C14 ZrV2 / r²SCAN / mean Bader basin volume (Zr): 16.6 Å³ / mean Bader basin volume (V): 17.2 Å³
Cu4 Ge2 Zr3 [P-62m, hexagonal] / r²SCAN / mean Bader basin volume (Zr): 14.5 Å³ / mean Bader basin volume (Cu): 14.5 Å³ / mean Bader basin volume (Ge): 20.3 Å³
Nb5 P6 Ti5 [Amm2, orthorhombic] / r²SCAN / mean Bader basin volume (Ti): 9.9 Å³ / mean Bader basin volume (Nb): 15.4 Å³ / mean Bader basin volume (P): 18.2 Å³
Ir1 Rh1 Si4 Y2 [Amm2, orthorhombic] / r²SCAN / mean Bader basin volume (Y): 15.2 Å³ / mean Bader basin volume (Rh): 21.7 Å³ / mean Bader basin volume (Ir): 25.9 Å³ / mean Bader basin volume (Si): 16.1 Å³
In4 Pt4 Y1 [P6_3/mmc, hexagonal] / r²SCAN / mean Bader basin volume (Y): 14.4 Å³ / mean Bader basin volume (Pt): 23.4 Å³ / mean Bader basin volume (In): 18.3 Å³
LiZn13 [Fm-3c] / r²SCAN / mean Bader basin volume (Li): 5.0 Å³ / mean Bader basin volume (Zn): 16.3 Å³
Br6 Mg1 Tl1 V1 [C2, monoclinic] / r2SCAN+U+rVV10 / mean Bader basin volume (Tl): 32.5 Å³ / mean Bader basin volume (Mg): 5.9 Å³ / mean Bader basin volume (V): 10.4 Å³ / mean Bader basin volume (Br): 37.6 Å³
Ca4 Ga1 Sn3 [Pmm2, orthorhombic] / r²SCAN / mean Bader basin volume (Ca): 16.1 Å³ / mean Bader basin volume (Ga): 38.1 Å³ / mean Bader basin volume (Sn): 44.1 Å³
Ga1 La3 Zn1 [Cmcm, orthorhombic] / r²SCAN / mean Bader basin volume (La): 28.7 Å³ / mean Bader basin volume (Zn): 27.3 Å³ / mean Bader basin volume (Ga): 31.0 Å³
Co3 Cu1 Sc2 [R-3m, rhombohedral] / r²SCAN / mean Bader basin volume (Sc): 11.0 Å³ / mean Bader basin volume (Co): 15.6 Å³ / mean Bader basin volume (Cu): 15.6 Å³
beta-boron suboxide / r²SCAN / mean Bader basin volume (B): 6.6 Å³ / mean Bader basin volume (O): 11.5 Å³
α-gallium fluoride / r²SCAN / mean Bader basin volume (Ga): 6.4 Å³ / mean Bader basin volume (F): 13.2 Å³
Ba5 O6 Y1 [C2/m, monoclinic] / r²SCAN / mean Bader basin volume (Ba): 24.9 Å³ / mean Bader basin volume (Y): 13.3 Å³ / mean Bader basin volume (O): 16.2 Å³
Gd1 Na1 Se2 [R-3m, rhombohedral] / r2SCAN+rVV10 / mean Bader basin volume (Na): 9.5 Å³ / mean Bader basin volume (Gd): 17.3 Å³ / mean Bader basin volume (Se): 37.8 Å³
I7 Nb3 Te1 [P3m1, trigonal] / r2SCAN+rVV10 / mean Bader basin volume (Nb): 15.8 Å³ / mean Bader basin volume (Te): 34.5 Å³ / mean Bader basin volume (I): 38.9 Å³
CrPd9Sn2 [P4/mmm] / r²SCAN / mean Bader basin volume (Cr): 11.0 Å³ / mean Bader basin volume (Pd): 16.2 Å³ / mean Bader basin volume (Sn): 15.4 Å³
FeGeSbO6 [P42nm] / r2SCAN+U / mean Bader basin volume (Fe): 7.5 Å³ / mean Bader basin volume (Ge): 6.1 Å³ / mean Bader basin volume (Sb): 8.9 Å³ / mean Bader basin volume (O): 12.0 Å³
As2 Pd9 Sr1 [I4_1/amd, tetragonal] / r²SCAN / mean Bader basin volume (Sr): 18.2 Å³ / mean Bader basin volume (Pd): 17.1 Å³ / mean Bader basin volume (As): 15.3 Å³
CsRbGeTe3 [C2/m] / r2SCAN+rVV10 / mean Bader basin volume (Cs): 41.8 Å³ / mean Bader basin volume (Rb): 31.0 Å³ / mean Bader basin volume (Ge): 20.6 Å³ / mean Bader basin volume (Te): 54.0 Å³
C24H12N2S2 [P-1, triclinic] / r2SCAN+rVV10 / mean Bader basin volume (C): 10.7 Å³ / mean Bader basin volume (H): 6.5 Å³ / mean Bader basin volume (N): 22.5 Å³ / mean Bader basin volume (S): 23.6 Å³
C11H13BrO3 [C2, monoclinic] / r2SCAN+rVV10 / mean Bader basin volume (C): 9.3 Å³ / mean Bader basin volume (H): 6.3 Å³ / mean Bader basin volume (O): 15.7 Å³ / mean Bader basin volume (Br): 38.4 Å³
ScFe2Al10 [Cmcm] / r²SCAN / mean Bader basin volume (Sc): 12.0 Å³ / mean Bader basin volume (Fe): 30.3 Å³ / mean Bader basin volume (Al): 12.1 Å³
Cu2 Ga1 In1 Pd2 Zr2 [P-4m2, tetragonal] / r²SCAN / mean Bader basin volume (Zr): 13.7 Å³ / mean Bader basin volume (Pd): 19.9 Å³ / mean Bader basin volume (Cu): 15.1 Å³ / mean Bader basin volume (In): 18.4 Å³ / mean Bader basin volume (Ga): 15.3 Å³
Cr1 P2 Rb1 S4 Se3 [C2, monoclinic] / r2SCAN+rVV10 / mean Bader basin volume (Rb): 28.5 Å³ / mean Bader basin volume (Cr): 10.2 Å³ / mean Bader basin volume (P): 12.3 Å³ / mean Bader basin volume (Se): 31.5 Å³ / mean Bader basin volume (S): 29.8 Å³
C2H20CuLi2N6O22P6 [P-1, triclinic] / r2SCAN+U+rVV10 / mean Bader basin volume (Li): 3.0 Å³ / mean Bader basin volume (Cu): 8.9 Å³ / mean Bader basin volume (C): 4.3 Å³ / mean Bader basin volume (P): 2.9 Å³ / mean Bader basin volume (O): 16.9 Å³ / mean Bader basin volume (N): 16.9 Å³
K2SrCaF6 [P21/c] / r²SCAN / mean Bader basin volume (K): 20.0 Å³ / mean Bader basin volume (Sr): 16.9 Å³ / mean Bader basin volume (Ca): 11.6 Å³ / mean Bader basin volume (F): 18.1 Å³
Ba1 O6 Pd1 U1 [P-31c, trigonal] / r²SCAN / mean Bader basin volume (Ba): 26.3 Å³ / mean Bader basin volume (Pd): 11.2 Å³ / mean Bader basin volume (U): 14.5 Å³ / mean Bader basin volume (O): 15.8 Å³
B2 Ga1 Hf2 Ru5 [P4/mbm, tetragonal] / r²SCAN / mean Bader basin volume (Hf): 12.1 Å³ / mean Bader basin volume (Ru): 16.1 Å³ / mean Bader basin volume (Ga): 12.0 Å³ / mean Bader basin volume (B): 7.6 Å³
Ac2 Hg1 O2 S2 [P-3m1, trigonal] / r2SCAN+rVV10 / mean Bader basin volume (Hg): 34.7 Å³ / mean Bader basin volume (Ac): 23.2 Å³ / mean Bader basin volume (O): 16.6 Å³ / mean Bader basin volume (S): 32.3 Å³
Co2 Ga3 Ru1 Zr3 [P-62m, hexagonal] / r²SCAN / mean Bader basin volume (Zr): 14.0 Å³ / mean Bader basin volume (Co): 17.2 Å³ / mean Bader basin volume (Ru): 19.2 Å³ / mean Bader basin volume (Ga): 16.0 Å³
Ca1 Sr2 Zn1 [I4/mmm, tetragonal] / r²SCAN / mean Bader basin volume (Sr): 35.7 Å³ / mean Bader basin volume (Ca): 35.1 Å³ / mean Bader basin volume (Zn): 48.1 Å³
Br5 I7 Sr6 [Amm2, orthorhombic] / r2SCAN+rVV10 / mean Bader basin volume (Sr): 20.3 Å³ / mean Bader basin volume (I): 59.3 Å³ / mean Bader basin volume (Br): 46.1 Å³